Simulation summary

Within r²SCAN ΔSCF, a complex of the Be interstitial and a Sc atom occupying a Ga lattice site in gallium mononitride (GaN) (charge +2, atom: Be with 3 N at 1.63 to 1.68 Å and 5 Ga at 2.24 to 2.57 Å, part of the defect) (remark: such values missed their lab check, which had only other elements; functionals differ on Be's initial-state shifts) is found to have a Be 1s BE shift due to initial-state effects, relative to the Be-on-Ga defect at q = -1 of 2.46 eV and a final-state contribution to the Be 1s core-level shift relative to Be on the Ga site in charge state -1 of 0.04 eV.